DFT results

We ran r2SCAN on V$_{\mathrm{Y}}$ (q = 0) in tetragonal CuGa$_2$Rh$_4$Y (P4/mmm) (32-atom supercell) and found that its density of electronic states g(E) within roughly 0.4 eV on either side of the Fermi level is 0.633 states/eV per atom. When As substituting for Ti in rock-salt TiC (Fm-3m) (1 in 16) is calculated with rev-vdW-DF2, the density of electronic states g(E) within roughly 0.4 eV on either side of the Fermi level is 0.222 states/eV per atom. We ran r2SCAN on H$_{\mathrm{i}}$ (q = 0) in tetragonal MgTiZr$_2$ (P4/mmm) (36-atom supercell) and found that its density of electronic states g(E) within roughly 0.4 eV on either side of the Fermi level is 0.805 states/eV per atom. We ran LDA on B$_{\mathrm{i}}$ (q = 0) in monoclinic C$_4$Nb$_3$Ti$_5$ (Cm) (24-atom supercell) and found that its density of electronic states g(E) within roughly 0.4 eV on either side of the Fermi level is 0.571 states/eV per atom. When Sc$_{\mathrm{Sn}}$ in tetragonal RhSn$_2$ (I4/mcm) (site fraction 1/16) is calculated with HSE06, the density of electronic states g(E) within roughly 0.4 eV on either side of the Fermi level is 0.297 states/eV per atom. When Cd$_{\mathrm{Al}}$ in cubic AlCu$_4$Zr (F$\bar{4}$3m) (doped with 25% cadmium) is calculated with PBEsol+SOC, the density of electronic states g(E) within roughly 0.4 eV on either side of the Fermi level is 0.482 states/eV per atom. When Sn$_{\mathrm{Si}}$ (site 2 of 2) in trigonal C$_4$Si$_2$TiW (P3m1) (doped with 5.56% tin) is calculated with LDA (remark: doubtful: the cells may differ in a second way, such as a distortion that only some of them made, so their differences needn't come from the stated change), the density of electronic states g(E) within roughly 0.4 eV on either side of the Fermi level is 0.257 states/eV per atom. When a neutral Ni vacancy (next to 3 Ga, 4 Ni, 3 Sc and 1 Ti) in ScTiNi4Ga2 (P-6m2) (32-atom cell) is calculated with HSE06, the density of electronic states g(E) within roughly 0.4 eV on either side of the Fermi level is 0.465 states/eV per atom. We ran AM05 on W$_{\mathrm{Mo}}$ in hexagonal MoN$_2$Ti (P6$_3$/mmc) (site fraction 1/8) and found that its density of electronic states g(E) within roughly 0.4 eV on either side of the Fermi level is 0.414 states/eV per atom. When Bi substituting for Ir in IrGe4 (P3121) (1 in 6) is calculated with vdW-DF3-opt1, the density of electronic states g(E) within roughly 0.4 eV on either side of the Fermi level is 0.309 states/eV per atom. We ran HSE12s on Ge$_{\mathrm{O}}$ (site 3 of 9) in triclinic Ba$_2$O$_{18}$Ru$_7$ (P$\bar{1}$) (site fraction 1/18) (remark: doubtful: the average over energy may be far from the value at the Fermi level itself, and can even change the other way) and found that its density of electronic states g(E) within roughly 0.4 eV on either side of the Fermi level is 0.218 states/eV per atom. We ran r2SCAN+SOC on Li$_{\mathrm{i}}$ (q = 0) in trigonal BaO$_8$P$_2$Sc (P$\bar{3}$m1) (36-atom supercell) and found that its density of electronic states g(E) within roughly 0.4 eV on either side of the Fermi level is 0.630 states/eV per atom.